Calculations on Rb2PdF3Cl (Amm2) with HISS (remark: doubtful) yield a hole eff. mass (directional harmonic avg.) of 3.472 m_0.

Calculations on Hf4AsGeN2 (#187) with LAK (remark: doubtful: it includes the strain energy of another functional's geometry) yield a ΔH_f of -1.2 eV/atom.